Simulation summary

Task: estimate the PBE0 result for ordered Hf0.5Ti0.5O2 (P-4m2).
Answer: calculated smallest direct gap 4.613 eV

Task: estimate the LDA result for Li2TeO3 (Cc) (+1% biaxial strain in the (100) plane).
Answer: calculated smallest direct gap 3.037 eV

Task: estimate the PBE result for TaSbO5 (Pm).
Answer: lowest optical phonon at the zone centre (negative if imaginary) 58.36 cm⁻¹, mean electronic relative permittivity 4.737 and long-wavelength refractive index (mean over directions) 2.177

Q: What does PET-OMat-S (machine-learned potential) give for SnGe3Te4 (R-3m) (remark: without LO-TO splitting)?
A: The top optical phonon is 158 cm⁻¹.